formula; space group; method; result
ordered Hg0.5Zn0.5I; I-4m2; r²SCAN; net magnetization 0.00 μB per atom
α-B2O3; P3121; derived from r2SCAN and from diffusion Monte Carlo on cohesion (with LDA's fixed nodes); E_coh/V (DMC) 0.734 eV/Å³